We ran HSE06 ΔSCF on r2SCAN+rVV10 geometries on a Cl atom (bonded to Hf, and to Hf of the surface) of intact adsorbed HfCl4 on am-HfO₂ with a surface F concentration of 6.7 at./nm² (adsorbed at a surface density of 0.84 × 10¹⁴ per cm²) (remark: its lab check passed, but had no case like this; one small patch, and a learned potential made the glass; the surface is metastable, as it has a lower form; a bond of the surface opens) and found that its core-level Cl 2p3/2 binding energy (from the vacuum level of the adsorbate-free surface, calibrated to one measured line) is 204.24 eV. When a Cl atom (in Cl3Si; bonded to Si, and to Zr of the surface; Cl-Si 2.13 Å, Cl-surface Zr 3.11 Å) of the adsorbed product of the step SiCl3* → SiCl2* + Cl* (earlier: Si2Cl6 dissociates at its bond to SiCl3; SiCl3 = trichlorosilyl) on clean (1̄11)-oriented monoclinic ZrO₂ surface (adsorbed at a surface density of 0.75 × 10¹⁴ per cm²) is calculated with PBEsol ΔSCF on r2SCAN+rVV10 geometries (remark: its lab check passed, but had no case like this; the product may have lower forms), the core-level Cl 2p3/2 binding energy (from the vacuum level of the adsorbate-free surface, calibrated to one measured line) is 203.79 eV.